We ran HSE06 on tetragonal Ba2BrInO3 (P4/nmm, No. 129) and found that its theoretical least direct gap is 3.80 eV.

When tetragonal AlBa2FO4Sr (P4/nmm, No. 129) is calculated with HSE06, the theoretical least direct gap is 4.22 eV.

When tetragonal B2O6ThZn (P-42_1m, No. 113) is calculated with LDA, the theoretical least direct gap is 4.16 eV.